{"compound": "L12 Ni3Fe", "space_group": "Pm-3m", "system": "Au substituting for Ni, 1 in 24", "method": "PBEsol", "substitution energy [eV]": 0.77}
{"compound": "GaCoRuZr", "space_group": "F-43m, cubic", "method": "LDA", "density of states within about 0.4 eV of the Fermi level [states/eV per atom]": 0.309}
{"compound": "Bi2HgSn2", "space_group": "P-1, triclinic", "system": "(100) slab, 17.6 Å slab", "method": "PET-OMAD-S (machine-learned potential)", "surface energy [J/m2]": 0.39}
{"compound": "K2PdF4", "space_group": "P4/mmm", "system": "neutral Pd vacancy, 28-atom cell, from the pure elements", "method": "r²SCAN+D3(BJ)", "remark": "doubtful: it includes the strain energy of another functional's geometry", "formation energy [eV]": 4.28}
{"compound": "Y4AsTe3", "space_group": "Cmmm, orthorhombic", "method": "r2SCAN", "lattice constant a [Å]": 8.703, "lattice constant b [Å]": 12.20, "lattice constant c [Å]": 4.266}
{"compound": "K2NiF4-type dibarium stannate", "system": "Co_Sn defect, 1 out of 5", "method": "r2SCAN", "remark": "doubtful", "computed widest gap near the Fermi level [eV]": 0.969, "computed gap between filled and empty levels [eV]": 0.384}
{"compound": "AuPd3Cr", "space_group": "C2/c, monoclinic", "method": "PBEsol", "remark": "not the ground state", "density of states within about 0.2 eV of the Fermi level [states/eV per atom]": 1.216, "spin polarisation near the Fermi level [%]": 58.05, "largest spin moment on one atom [μB]": 3.093}
{"compound": "In8Au3Pd2", "space_group": "Cmmm, orthorhombic", "method": "r2SCAN", "volume [Å³/atom]": 21.8}
{"compound": "Ta2CrB2", "space_group": "P4/mbm", "system": "Mn substituting for Cr, 1 in 6", "method": "rMS-RPBEl", "remark": "doubtful: it includes the strain energy of another functional's geometry", "substitution energy [eV]": -0.06}
{"compound": "AgAu5Sc6", "space_group": "Cmmm, orthorhombic", "system": "(010) slab, 14.3 Å slab", "method": "HSE06", "remark": "doubtful: it includes the strain energy of another functional's geometry", "surface energy [J/m2]": 1.22}
{"compound": "ZnCr2C", "space_group": "P63/mmc, hexagonal", "method": "PBEsol+DMFT", "largest lasting moment of a d shell in the paramagnet [μB]": 0.420, "largest instantaneous moment of a d shell [μB]": 1.993}
{"compound": "Rh2CeGe2", "space_group": "I4/mmm, tetragonal", "system": "(100) slab, 6.2 Å slab", "method": "LDA+SOC", "density of states within about 0.2 eV of the Fermi level [states/eV per atom]": 2.360, "largest spin moment on one atom [μB]": 0.746, "largest orbital moment on one atom, in size [μB]": 0.974}
{"compound": "ZnCdMgSe3", "space_group": "P3m1, trigonal", "method": "TASK", "hole mass (harmonic mean over directions) [m_e]": 0.481}
{"compound": "ordered W0.5Mo0.5S0.5Se1.5", "space_group": "P21/m, monoclinic", "system": "sheet, 2L", "method": "LDA", "computed smallest direct gap [eV]": 1.535}
{"compound": "BaCa", "space_group": "P4/nmm", "system": "(110) surface, 9.9 Å film", "method": "r2SCAN", "computed band gap [eV]": 0.00}
{"compound": "WV3", "space_group": "P4/mmm, tetragonal", "system": "neutral antisite vanadium on the W sublattice, 32-site supercell", "method": "HSE06", "density of states within about 0.4 eV of the Fermi level [states/eV per atom]": 1.089}
{"compound": "CoRh2Cr", "space_group": "I4/mmm, tetragonal", "system": "(100) slab, 5.6 Å slab", "method": "PBEsol+DMFT", "largest lasting moment of a d shell in the paramagnet [μB]": 4.041, "largest instantaneous moment of a d shell [μB]": 4.187}
{"compound": "CdNaAs", "space_group": "Pnma, orthorhombic", "system": "(001) slab, 16.0 Å slab", "method": "SG4", "remark": "doubtful: it includes the strain energy of another functional's geometry", "surface energy [J/m2]": 0.51}
{"compound": "rhombohedral trinickel carbide", "method": "HSE06", "density of states within about 0.4 eV of the Fermi level [states/eV per atom]": 0.358}
{"compound": "NiIrNb6", "space_group": "Pm-3, cubic", "system": "Au_Ir defect, 1 out of 4", "method": "PET-OMat-S (machine-learned potential)", "substitution energy [eV]": 1.39}
{"compound": "Pd2IrLa3Mg3", "space_group": "P-62m, hexagonal", "method": "vdW-DF-C09", "density of states within about 0.2 eV of the Fermi level [states/eV per atom]": 0.678}
{"compound": "ordered InP0.6As0.4", "space_group": "C2, monoclinic", "system": "(100) slab, 18.8 Å slab", "method": "PBEsol", "ionization energy [eV]": 4.43}
{"compound": "BiSc5Te4", "space_group": "Immm, orthorhombic", "system": "(010) slab, 11.7 Å slab", "method": "r2SCAN", "mean distance to the nearest neighbour [Å]": 2.902, "distance between the film's outermost nuclei [Å]": 9.688, "shortest distance between two atoms [Å]": 2.848}
{"compound": "Zn3RuHf4", "space_group": "P4/mmm, tetragonal", "method": "PBEsol", "elastic constant C33 [GPa]": 171.5, "elastic constant C44 [GPa]": 80.72, "Poisson's ratio (Hill average)": 0.318, "longitudinal speed of sound in a polycrystal [km/s]": 4.260, "transverse speed of sound in a polycrystal [km/s]": 2.199, "elastic Debye temperature [K]": 284.5}
{"compound": "Co2TaB4", "space_group": "Immm, orthorhombic", "method": "BEEF-vdW", "computed band gap [eV]": 0.00}
{"compound": "PdRhLa4", "space_group": "P4/mcc, tetragonal", "system": "(101) slab, 4.7 Å slab", "method": "HSEsol", "density of states within about 0.2 eV of the Fermi level [states/eV per atom]": 0.778}
{"compound": "CuHf3C", "space_group": "Cmcm, orthorhombic", "system": "(110) slab, 12.6 Å slab", "method": "HSE06", "remark": "doubtful: it includes the strain energy of another functional's geometry", "surface energy [J/m2]": 2.41}
{"compound": "Cu2AgPt", "space_group": "I4/mmm, tetragonal", "method": "r²SCAN+SOC", "density of states within about 0.2 eV of the Fermi level [states/eV per atom]": 0.275, "mean Fermi velocity [10⁵ m/s]": 8.437}
{"compound": "ordered Li2Zn0.5Cd0.5GeS4", "space_group": "Amm2, orthorhombic", "method": "PBEsol", "remark": "doubtful: it relaxed to a cell whose proportions differ from the given one's by over 8%", "hole mass (harmonic mean over directions) [m_e]": 1.450, "energy of mixing from Li2CdGeS4 and Li2ZnGeS4 in the I-42m structure [meV/atom]": 4.541}
{"compound": "ordered Ga0.75Al0.25P0.5Sb0.5", "space_group": "P3m1, trigonal", "system": "neutral P_Al defect, 32-atom supercell, referenced to the pure elements", "method": "HSE06", "remark": "doubtful: it includes the strain energy of another functional's geometry", "formation energy [eV]": 2.30}
{"compound": "strontium nickel molybdate", "space_group": "Fm-3m, cubic", "method": "MACE-MPA-0 (machine-learned potential)", "bulk modulus [GPa]": 145}
{"compound": "In3Te", "space_group": "Pnma, orthorhombic", "system": "(001) slab, 16.1 Å slab", "method": "PBEsol", "computed band gap [eV]": 0.00}